Q: What does PBEsol give for ScInAl$_4$N$_6$ [Cm] (+1.5% (010) biaxial strain)?
A: The energy relative to the unstrained cell is 4.608 meV/atom and the mean in-plane stress, positive in tension is 4.556 GPa.

Q: What does PBE give for BiGaO$_3$ [I4/mcm] (in the BiAlO$_3$ lattice) (remark: doubtful)?
A: The hole mass (harmonic mean over directions) is 1.571 m_e.

In the lab, AlSb (F-43m) shows a Poisson's ratio of 0.26 (polycrystal, 298 K), a Knoop hardness of 4 GPa, a longitudinal speed of sound of 4.91 km/s, a transverse speed of sound of 2.84 km/s and a Debye temperature of 292 K (zincblende, 300 K).
Task: estimate the PBE+D3(BJ) result for AlSb.
Answer: Poisson's ratio (Hill average) 0.271, Vickers hardness (empirical estimate) 4.559 GPa, longitudinal speed of sound in a polycrystal 4.790 km/s, transverse speed of sound in a polycrystal 2.685 km/s and elastic Debye temperature 288.0 K

Task: estimate the TPSS result for an isolated sheet of GeCrTe$_3$ (under an in-plane biaxial strain of +2.4%).
Answer: ionization potential 5.25 eV